DFT results

anatase-type ZrO2 (I41/amd), -3% biaxial strain in the (110) plane, other dimensions held | rigid-ion Morse (force field) | energy relative to the unstrained cell: 34.96 meV/atom | mean in-plane stress, positive in tension: -13.95 GPa
rock-salt tin(II) telluride, +0.8% axial strain in the [110] direction | PET-MAD-S 1.6 (machine-learned potential) | energy relative to the unstrained cell: 0.246 meV/atom | uniaxial stress, positive in tension: 0.294 GPa
corundum-type gallium(III) oxide, +2.4% axial strain in the [112̄0] direction | PET-OMAD-S (machine-learned potential) | energy relative to the unstrained cell: 4.718 meV/atom | uniaxial stress, positive in tension: 6.509 GPa
HfZrO4 (P-4m2), -1.5% biaxial strain in the (001) plane | DFT-r2SCAN | energy relative to the unstrained cell: 10.39 meV/atom | mean in-plane stress, positive in tension: -9.521 GPa
berlinite (AlPO4) (P3121), +1.5% uniaxial strain along [11-20] | CHGNet 0.3.0 (machine-learned potential) | energy relative to the unstrained cell: 0.425 meV/atom | uniaxial stress, positive in tension: 0.695 GPa
TiTaVSi₆ (P2), +3% axial strain in the [010] direction | PET-MAD-S 1.6 (machine-learned potential) | energy relative to the unstrained cell: 12.65 meV/atom | uniaxial stress, positive in tension: 9.876 GPa
barium monoferrite (BaFe₂S₄), (001) in-plane biaxial strain of +2.4%, no out-of-plane cell relaxation | MACE-MPA-0 (machine-learned potential) | energy relative to the unstrained cell: 5.579 meV/atom | mean in-plane stress, positive in tension: 1.658 GPa
rutile tungsten dioxide, biaxially strained by +2.4% in the (001) plane | PET-OMAD-S (machine-learned potential) | energy relative to the unstrained cell: 23.11 meV/atom | mean in-plane stress, positive in tension: 14.16 GPa